Calculated properties

[transition-state theory on HSE06-D3(BJ)//r2SCAN+rVV10] α-cristobalite SiO₂(101) functionalized with 4.9 NH₂ groups per square nanometer, reaction N-H* + ZrCl4 → N-ZrCl3* + HCl (first ligand exchange), 1.63 nm² surface cell (remark: r2SCAN+rVV10 missed its lab check on barriers; the products lie above the transition state; the surface is metastable, as it has a lower form): log10(k/s⁻¹) from the adsorbed state at 100 °C = -1.5, log10(k/s⁻¹) from the adsorbed state at 200 °C = 1.4, log10(k/s⁻¹) from the adsorbed state at 300 °C = 3.2, log10(k/s⁻¹) from the adsorbed state at 400 °C = 4.5
[transition-state theory on rev-vdW-DF2//r2SCAN+rVV10] Si(100) (2×1) surface with two H per dimer, one on each dimer atom, reaction Si-H* + HfI4 → Si-HfI3* + HI (ligand exchange on a hydrogen-ended surface), surface cell area 1.18 nm² (remark: not checked against measurements): log10(k/s⁻¹) from the adsorbed state at 300 °C = -0.6, log10(k/s⁻¹) from the adsorbed state at 400 °C = 1.5
[transition-state theory on rev-vdW-DF2//r2SCAN+rVV10] clean Ge(001)-2×1, reaction BH3(g) → BH2* + H* (dissociative adsorption; BH2 goes to the Ge atom and H to the Si atom) at the two atoms of one dimer (bare Ge and bare Si), 2.56 nm² cell (remark: r2SCAN+rVV10 missed its lab check on barriers): log10(k/s⁻¹) from the adsorbed state at 300 °C = 12.2
[transition-state theory on HSE06-D3(BJ)//r2SCAN+rVV10] β-Si₃N₄(101̄0) (clean surface), etch step *NH + HBr(g) → Br (on 1 Si) + *NH-H (HBr splitting its H-Br bond; once the site has reacted with 1 HBr), 1.32 nm² supercell (remark: not checked against measurements; a barrierless path may exist): log10(k/s⁻¹) for barrier crossing from the adsorbed state at 25 °C = 10.9, log10(k/s⁻¹) for barrier crossing from the adsorbed state at 250 °C = 11.3, log10(k/s⁻¹) for barrier crossing from the adsorbed state at 600 °C = 11.5